Calculated properties

brookite TiO2 (010) (Pbca), film 4.6 angstroms in thickness by GGA-PBE => computed smallest direct gap 3.452 eV [measured: bulk TiO2 (brookite, Pbca): band gap 3.13 eV]